Calculated properties

Calculations on a vacant O site near the interface of (001)-oriented monoclinic HfO2 on amorphous SiO2 (3.4 Å into the amorphous SiO2 from interface 1, at a site bonded to 2 Si) with r²SCAN (remark: one site in one model; shallow levels aren't counted) yield a favoured charge state with the Fermi level at the valence band edge of monoclinic HfO2 of 2 e and a q_stable (EF at CBM of m-HfO2) of 0.00 e.